Calculated properties

PET-OMAD-S (machine-learned potential) gives Ni3Sn-type Mg0.75Cd0.25 an average volume per atom of 21.2 Å3/atom.